DFT (r2SCAN) run on Mg-Hf-Ni-Pt compound MgHfNiPt (F-43m, #216) finished: absorption of a small sphere in water (400 to 700 nm) = 22 μm²/μm³, absorption of a small sphere in water (700 to 1350 nm) = 7.1 μm²/μm³